Computed values

According to vdW-DF-C09, a (10$\bar{1}$1)-oriented surface of AuCu$_4$ intermetallic in R$\bar{3}$m (d$_{slab}$ = 4.6 Å) has a N(E) within ~0.2 eV of E$_F$ of 0.276 states/eV per atom. According to DFT-PBE, a neutral Si vacancy (4-fold site) in Si2GeN4 in Imma (28-atom cell, from the pure elements) has a defect formation enthalpy ΔH$_f$ of 8.98 eV. According to DFT-r2SCAN, a (11$\bar{2}$0)-oriented surface of magnesium zinc oxide (MgZnO$_2$) in P$\bar{6}$m2 (d$_{slab}$ = 3.5 Å) has a calculated bandgap of 1.95 eV. Measurements on Mg0.5Zn0.5O (alloy) find a band gap of 4.5 eV (film). According to DFT-HSE06, a 2D form of BiSbTe$_3$ in R3m (layer count 1) (remark: doubtful) has an IP of 5.49 eV.